| Formula | Symmetry | System | Method | Remark | Result |
|---|---|---|---|---|---|
| GaS2 | P-1 | sheet, 2 layers | vdW-DF-cx | - | electron affinity 3.80 eV |
| TaPt3Se6Te2 | P3m1 | V_Se⁰ (site 1 of 6), calculated in a cell of 36 atoms | mBEEF | - | density of states within about 0.4 eV of the Fermi level 0.290 states/eV per atom |
| lanthanum copper aluminum silicide (La3CuAl3Si2) | P31m | V_Al⁰, 27-atom supercell, referenced to the pure elements | PET-MAD-S 1.6 (machine-learned potential) | - | formation energy 1.07 eV |
| Sc-V compound ScV2 | I4/mmm | (110) facet, t_film = 9.0 Å | rev-vdW-DF2 | - | density of states within about 0.2 eV of the Fermi level 1.300 states/eV per atom |
| barium lanthanum iron oxide (BaLaFeO4) | I4mm | (100) facet, t_film = 5.6 Å | DFT-r2SCAN | - | electron affinity 2.94 eV |
| V-Cu compound VCu2 | P6/mmm | (10-10) facet, t_film = 14.3 Å | DFT-HSE06 | doubtful | work function 5.03 eV |
| ruthenium copper oxide (Ru2CuO6) | P4_2/mnm | (100) facet, t_film = 4.5 Å | BEEF-vdW | - | work function 6.55 eV |
| ordered Hf0.5Zr0.5SnS4 | - | (100) film, around 12 Å in thickness | TASK | - | electron affinity 5.29 eV |
| Sc4AuSe3 | P2/c | (010) surface, 7.7 Å film | HLE17 | - | density of states within about 0.2 eV of the Fermi level 1.141 states/eV per atom |
| monoclinic La2MnNiO6 | - | (010) facet, t_film = 10.8 Å | BEEF-vdW | - | ionization potential 5.33 eV |
| CsH6AsC2Se2 | C2/c | Ge substituting for As, 1 in 4 | DFT-r2SCAN | - | net spin moment of the cell 1 μB; largest spin moment on one atom 0.292 μB |
| Co-Pd-Al compound CoPd2Al3 | P4/mmm | - | DFT-r2SCAN | - | net magnetic moment 0.11 μB per atom |
| ordered Zr0.5Ti0.5TaSnTe6 | P1 | - | DFT-HSE06 | doubtful: it includes the strain energy of another functional's geometry | formation energy -0.47 eV per atom |
| IrPTe | P2_1/c | - | DFT-HSE06 | - | calculated widest gap near the Fermi level 1.324 eV; calculated gap between filled and empty levels 1.324 eV |
| manganese palladium antimonide (Mn2Pd5Sb) | Pbam | V_Sb⁰, calculated in a cell of 32 atoms | vdW-DF2 | - | density of states within about 0.4 eV of the Fermi level 0.387 states/eV per atom; net spin moment of the cell 0.000 μB; largest spin moment on one atom 3.927 μB |
| Sr-Pd-Au-Ga compound Sr2PdAu5Ga2 | P4mm | - | v2-sregTM | - | density of states within about 0.4 eV of the Fermi level 0.375 states/eV per atom |